First-principles data

## BaAl2Si2 in I4/mmm, (101) facet, d_slab = 16.0 Å
DFT-PBEsol results
mean distance to the nearest neighbour: 2.673 Å
distance between the film's outermost nuclei: 14.62 Å
shortest distance between two atoms: 2.439 Å

## MgLa2RhO6 in P21/c, (010) surface, 11.2 Å film
DFT-r2SCAN results
mean distance to the nearest neighbour: 2.056 Å
distance between the film's outermost nuclei: 10.37 Å
shortest distance between two atoms: 1.914 Å

## HfTiAuCu in P4mm, (110) facet, d_slab = 4.6 Å
DFT-r2SCAN results
mean distance to the nearest neighbour: 2.614 Å
distance between the film's outermost nuclei: 2.532 Å
shortest distance between two atoms: 2.613 Å

## Ti2TaGe in P4/mmm, (110) facet, d_slab = 9.4 Å
DFT-r2SCAN results
mean distance to the nearest neighbour: 2.713 Å
distance between the film's outermost nuclei: 7.618 Å
shortest distance between two atoms: 2.675 Å

## SrNiAl2 in R-3m, (11-20) facet, d_slab = 6.3 Å
DFT-r2SCAN results
mean distance to the nearest neighbour: 2.618 Å
distance between the film's outermost nuclei: 4.719 Å
shortest distance between two atoms: 2.333 Å

## Ga2AlB2As5 in R3m, (11-20) facet, d_slab = 3.7 Å
DFT-r2SCAN results
mean distance to the nearest neighbour: 2.178 Å
distance between the film's outermost nuclei: 2.781 Å
shortest distance between two atoms: 1.957 Å

## Ni3Cu in P4/mmm, (110) facet, d_slab = 8.7 Å
DFT-r2SCAN results
mean distance to the nearest neighbour: 2.420 Å
distance between the film's outermost nuclei: 7.024 Å
shortest distance between two atoms: 2.386 Å

## Ni3Sb in Pm-3m, (111) surface, 6.4 Å film
DFT-r2SCAN results
mean distance to the nearest neighbour: 2.536 Å
distance between the film's outermost nuclei: 4.639 Å
shortest distance between two atoms: 2.514 Å